DFT results

With PBEsol, we obtain for NaLaO2 (001) in I4_1/amd, No. 141 (11.4 Å film) an ionization energy of 3.2 eV.
Calculations on a two-dimensional structure of r-BN (1 layer) with rev-vdW-DF2 yield an ionization energy of 6.0 eV.
With HSE06@PBE, we obtain for In3AlP4 (010) in Cm, No. 8 (6.2 Å film) an ionization energy of 5.8 eV.
With HSE06, we obtain for zinc-blende ZnSe (110) (4.1 Å film) an ionization energy of 6.5 eV. Experimentally, it has an ionisation energy of 6.82 eV ((110) face, photothreshold).